Calculated properties

Formula	Space group	System	Theory	Remark	⁶⁹Ga nuclear quadrupole coupling eQV_zz/h [MHz]	Electric field gradient asymmetry parameter
InGaZnO4	#10	interstitial F atom complexed with a Mg substitutional on Zn, Ga and Zn ordered in rows, charge 0, spin 1/2, about C1 symmetry, nucleus: Ga with 5 O at 1.88 to 2.12 Å, 3.55 Å from the atom with the most spin	HSE06	a lower, rearranged state exists; the sign means little, as η is near 1	-5.30	0.94